Calculated properties

Compound; Symmetry; Method; V/N [Å3/atom]
Mg2B; P-3m1; r²SCAN; 15.8